Computed values

compound; symmetry; case; method; remark; result
GaCuSi2P4; I-4, no. 82; (100)-oriented surface, slab: large; the study of adsorption in HSE06 (starting from r²SCAN's structures); at this coverage; HSE06 adsorption energy of H -0.08 eV
K2PdC2; P-3m1; (10-10) surface, slab: large; the study of adsorption in HSE06 (starting from r²SCAN's structures); -; HSE06 adsorption energy of H 0.68 eV
Ti16N15; P4/mmm, no. 123; (001)-oriented surface; the study of adsorption in HSE06 (starting from r²SCAN's structures); -; "HSE06 adsorption energy of H 0.23 eV; HSE06 adsorption energy of N 1.20 eV; HSE06 adsorption energy of H relative to that of N -0.97 eV"
Cu2Ru3TaTi3; I4mm, no. 107; (110)-oriented surface; the study of adsorption in HSE06 (starting from r²SCAN's structures); -; "HSE06 adsorption energy of H -1.19 eV; CO adsorption energy (HSE06) -2.13 eV; HSE06 adsorption energy difference E_ads(H) − E_ads(CO) 0.94 eV"
HfScN2; P4/nmm, no. 129; (001)-oriented surface; the study of adsorption in HSE06 (starting from r²SCAN's structures); -; HSE06 adsorption energy of H -0.41 eV
TiBa3S5; I4/mcm, no. 140; (101)-oriented surface, slab: large; the study of adsorption in HSE06 (starting from r²SCAN's structures); -; HSE06 adsorption energy of H -0.06 eV
Ni2N; P4/mmm, no. 123; (110)-oriented surface; the study of adsorption in HSE06 (starting from r²SCAN's structures); -; "HSE06 adsorption energy of H -0.56 eV; CO adsorption energy (HSE06) -1.07 eV; HSE06 adsorption energy difference E_ads(H) − E_ads(CO) 0.51 eV"
Ba3Pb2O3; I4/mmm; (001) surface; the study of adsorption in HSE06 (starting from r²SCAN+rVV10's structures); on one of two sides that nearly tie; HSE06 adsorption energy of H 0.69 eV
cubic BAs; F-43m, no. 216; (110)-oriented surface, slab: large; the study of adsorption in HSE06 (starting from r²SCAN's structures); -; HSE06 adsorption energy of H -0.46 eV
Hf8AuC4PBr7; Cm, no. 8; (001)-oriented surface; the study of adsorption in HSE06 (starting from r²SCAN's structures); -; "HSE06 adsorption energy of H -0.02 eV; OH adsorption energy (HSE06) 0.63 eV; HSE06 adsorption energy difference E_ads(H) − E_ads(OH) -0.65 eV"
InPt; C2/m, no. 12; (100)-oriented surface; the study of adsorption in HSE06 (starting from r²SCAN's structures); -; "HSE06 adsorption energy of H -0.59 eV; HSE06 adsorption energy of S -0.51 eV; HSE06 adsorption energy of H relative to that of S -0.09 eV"
Sc12Hf11WN24; P-3m1; (01-12) surface; the study of adsorption in HSE06 (starting from r²SCAN's structures); -; "HSE06 adsorption energy of H -0.67 eV; HSE06 adsorption energy of N -1.03 eV; HSE06 adsorption energy of H relative to that of N 0.35 eV"